First-principles data

| formula | space group | system | functional | remark | result |
|---|---|---|---|---|---|
| 4H-carborundum | P6$_{3}$mc | pair made of nitrogen on the carbon site and antisite silicon on the carbon sublattice, 4H phase, -1 charge state, occupying two C sites, one coordinated by 4 Si at 1.89 Å and the other by 4 Si at 1.88–1.90 Å | r2SCAN | such values missed their lab check; the frozen core may make Si's shifts 10 to 20% too large | initial-state shift in Si 2p core-electron binding energy (ΔCEBE) from its perfect-crystal value, for a single atom 4.0 Å from the defect center -0.48 eV; initial-state shift in Si 2p core-electron binding energy (ΔCEBE) from its perfect-crystal value, for a single atom 4.3 Å from the defect center -0.29 eV |
| low quartz (silicon(IV) oxide) | - | pair made of magnesium on the silicon site and zirconium on the silicon site, net charge -2 e | r2SCAN | such values missed their lab check | initial-state shift in Si 2p core-electron binding energy (ΔCEBE) from its perfect-crystal value, for a single atom 4.8 Å from the defect center -1.53 eV; initial-state shift in O 1s core-electron binding energy (ΔCEBE) from its perfect-crystal value, for a single atom 4.9 Å from the defect center -1.30 eV |